{"formula": "Zr5Al3", "sg": "P-3m1, trigonal", "xc": "r2SCAN", "K_0 [GPa]": 107}
{"formula": "ordered Ga0.75Al1.25O3", "sg": "R3, rhombohedral", "case": "temperature: 300", "xc": "Boltzmann equation in r²SCAN", "avg. lattice thermal conductivity (LTC) at room temperature with the r2SCAN meta-GGA [W/m·K]": 13.7, "lattice contribution to the thermal conductivity along the least conducting axis at room temperature, calculated by solving the BTE with the r²SCAN functional [W/m·K]": 12.68, "ratio of maximum to minimum directional lattice thermal conductivity at room temperature from the Boltzmann transport equation with the r2SCAN functional": 1.23, "mean relative phonon linewidth at room temperature (BTE, r2SCAN) [%]": 1.16, "fractional contribution of intermode tunnelling to κ_ph at room temperature from the phonon Boltzmann equation in r2SCAN [%]": 5.39}
{"formula": "Ge3Ir2Te3", "sg": "R-3", "xc": "r²SCAN+rVV10", "K_0 [GPa]": 109}
{"formula": "YSc2Zr2N5", "sg": "R3m, rhombohedral", "xc": "linear response in r²SCAN", "EPC constant λ": 0.43}
{"formula": "MgBe2N2", "sg": "P-3m1, trigonal", "case": "(0001) facet", "xc": "r2SCAN", "surface energy γ [J m-2]": 1.46}
{"formula": "CoNi3Be5", "sg": "P3m1", "xc": "r2SCAN", "intrinsic resistivity at 300 K [μΩ cm]": 8.3}
{"formula": "orthorhombic cadmium diphosphide", "xc": "r²SCANh", "formation energy per atom [eV atom⁻¹]": -0.22}
{"formula": "MgMnNiAl", "sg": "F-43m", "xc": "r2SCAN", "total magnetic moment per atom [μB/atom]": 1.00}
{"formula": "ZnSc2Mo3N6", "sg": "P3m1", "xc": "r²SCAN+rVV10", "formation energy per atom [eV atom⁻¹]": -1.01}
{"formula": "ZrIrIn", "sg": "P-62m, hexagonal", "xc": "r2SCAN", "remark": "the magnetic order is undecided", "total magnetic moment per atom [μB/atom]": 0.03}
{"formula": "InSb3O6", "sg": "P21/c, monoclinic", "case": "(110) facet", "xc": "r²SCAN+rVV10", "surface energy γ [J m-2]": 0.61}
{"formula": "Pt2Ga2Ge", "sg": "P-3m1, trigonal", "case": "(02-21) facet", "xc": "r2SCAN", "remark": "perhaps lowered by a distortion", "surface energy γ [J m-2]": 0.66}
{"formula": "AuSi2", "sg": "Pbca, orthorhombic", "xc": "Meep, on r²SCAN", "extinction ratio of the wire-grid polariser at a wavelength of 365 nm [dB]": 38.8, "wire-grid transmission for the passed polarisation at 365 nm [%]": 68}
{"formula": "Ga3Al7Se15", "sg": "Cm", "xc": "r2SCAN", "formation energy per atom [eV atom⁻¹]": -0.88}
{"formula": "Y2W3O12", "sg": "P21/c", "xc": "r2SCAN", "density [g/cm³]": 5.37, "energy above the convex hull of competing phases [meV per atom]": 52, "cohesive energy (E_coh) [eV atom⁻¹]": 6.71, "experiment": "Y2W3O12 (Pbcn): density = 4.4 g/cm³"}
{"formula": "ZnGa2SiAs4", "sg": "I-4, tetragonal", "case": "donors: 5, acceptors: 5, bias: 0.3", "xc": "HSE06 with spin-orbit coupling, on the junction's k-mesh", "theoretical SOC-included band gap of the junction's host crystal [eV]": 1.27}